Simulation summary

In at the Cu Σ3 (112)[1-10] symmetric tilt GB (fcc), Cu-site substitution in the boundary plane, coverage one solute per 0.63 nm²; r2SCAN (remark: this method missed its lab check); segregation energy from a substitutional site in bulk Cu (negative if bound) -0.21 eV